Simulation summary

G₀W₀@r2SCAN predicts that trisodium hexafluoroaluminate in P2$_{1}$/c, #14 has a calculated minimum direct band gap (G0W0+SOC) of 12.83 eV and a calculated energy difference between the lowest direct and fundamental quasiparticle gaps (G₀W₀ including spin–orbit coupling) of 0.08 eV. G₀W₀@r2SCAN predicts that Sc4SiS8 in F-43m has a calculated minimum direct band gap (G0W0+SOC) of 1.81 eV and a calculated energy difference between the lowest direct and fundamental quasiparticle gaps (G₀W₀ including spin–orbit coupling) of 0.00 eV. G₀W₀@r2SCAN (with r2SCAN's spin-orbit coupling added) predicts that lithium arsenide in P6$_{3}$/mmc, #194 has a calculated minimum direct band gap (G0W0+SOC) of 2.96 eV and a calculated energy difference between the lowest direct and fundamental quasiparticle gaps (G₀W₀ including spin–orbit coupling) of 1.29 eV. G₀W₀@r2SCAN (with r2SCAN's spin-orbit coupling added) gives Sr2Ge3O8 in C2/m a calculated minimum direct band gap (G0W0+SOC) of 5.79 eV and a calculated energy difference between the lowest direct and fundamental quasiparticle gaps (G₀W₀ including spin–orbit coupling) of 0.35 eV.